Calculated properties

ScRh3Ir2 (R-3m) by DFT-r2SCAN -> density 14.08 g/cm^3, crystal binding energy relative to isolated atoms 6.23 eV/atom, total DOS at the Fermi energy 0.806 per eV per atom
CsNaCdO2 (I-4m2) by DFT-r2SCAN -> density 5.11 g/cm^3, crystal binding energy relative to isolated atoms 2.96 eV/atom